DFT results

| compound | case | method | remark | thermodynamic threshold (T = 0 K) [eV] |
|---|---|---|---|---|
| gas-phase dissociative ionization e⁻ + CH3CHFCH3 → iPr + F⁺ + 2 e⁻ | parent molecule: 2-fluoropropane | ωB97M-V//ωB97X-D3(BJ) | - | 22.34 |
| reaction SiOF2(g) + e⁻ → SiF2⁻(g) + O(g) | - | PBE0-D3(BJ)//ωB97X-D3(BJ) | not checked against measurements | 4.66 |
| gas-phase dissociative electron attachment e⁻ + Hmmp → (CH3)2COH + CH2OMe⁻ (rearranged) | parent molecule: 1-methoxy-2-methyl-2-propanol | CCSD(T)//ωB97X-D3(BJ) | not checked against measurements | 1.79 |
| reaction WFCl3(g) + e⁻ → WCl3⁻(g) + F(g) | - | PBE0-D3(BJ)//ωB97X-D3(BJ) | not checked against measurements | 3.20 |
| ionizing collision of an electron with a free TeHI molecule producing TeI + H⁺ + 2e | - | ωB97M-V//ωB97X-D3(BJ) | not checked against measurements | 15.95 |
| gas-phase dissociative electron attachment e⁻ + SiH2(iPr) → SiH2⁻ + iPr | - | r²SCAN-D4//ωB97X-D3(BJ) | not checked against measurements | 1.15 |
| F⁻ production by DEA to gas-phase SnH2F2 with SnH2F as the neutral fragment | - | ωB97M-V//ωB97X-D3(BJ) | not checked against measurements | 1.70 |
| Si(OH)2⁺ + F + 2e⁻ channel in electron ionization of gaseous SiF(OH)2 | - | CCSD(T)//ωB97X-D3(BJ) | not checked against measurements | 13.68 |
| polar dissociation of an isolated ZrHCl molecule to ZrH⁺ and Cl⁻ by electron impact | - | PBE0-D3(BJ)//ωB97X-D3(BJ) | not checked against measurements | 8.29 |
| gas-phase ion-pair formation e⁻ + InMe(OH)2 → InMe(OH)⁺ + OH⁻ + e⁻ | - | B2GP-PLYP-D3(BJ)//ωB97X-D3(BJ) | not checked against measurements | 8.62 |
| the gas-phase dissociative electron attachment e⁻ + RuH4 → RuH3 + H⁻ | - | CCSD(T)//ωB97X-D3(BJ) | not checked against measurements | 2.26 |
| gas-phase dissociative ionization e⁻ + GaH3(py) → GaH2(py)⁺ + H + 2 e⁻ | py: pyridine | B2GP-PLYP-D3(BJ)//ωB97X-D3(BJ) | not checked against measurements | 8.43 |